Computed values

Task: estimate the HSEsol result for Ti3Ru [Immm].
Answer: theoretical bandgap energy 0.0 eV

Task: estimate the PBEsol+SOC result for FeRh3Al2 [P4/mmm] (+1.5% uniaxial strain along [100]).
Answer: theoretical bandgap energy 0.0 eV

Task: estimate the WC result for B4PAsSb2 [Amm2] (+1.5% biaxial strain in the (010) plane, other dimensions held).
Answer: theoretical bandgap energy 0.6 eV

In the lab, unstrained Si3N4 (amorphous) shows a band gap of 5.0 eV (approximate value).
Task: estimate the mBJ result for beta-Si3N4 (-1% uniaxial strain along [0001]).
Answer: theoretical bandgap energy 6.0 eV

Q: What does hybrid DFT (HSE06) give for MgBi2O4 [C2/m]?
A: The theoretical bandgap energy is 3.2 eV.

Task: estimate the HSE12s result for TaW2MoAs4 [Amm2].
Answer: theoretical bandgap energy 0.0 eV

Task: estimate the hybrid DFT (HSE06) result for TaMoRuPt [Pmmm].
Answer: theoretical bandgap energy 0.0 eV

Experiment gives unstrained Ag0.25Zn0.75 (alloy, P63/mmc) a band gap of 0 eV (a metal, no gap).
Q: What does HISS give for Zn3Ag [P-6m2] (on the lattice of Au3Ag)?
A: The theoretical bandgap energy is 0.0 eV.